Computed values

We ran r2SCAN+rVV10 on KGe5Br11 (C2/m) and found that its volume is 32 Å³ per atom.

When TlUBr5 (#15) is calculated with HSE06, the sizes of the largest moments within atomic spheres (U) is 1.94 μB.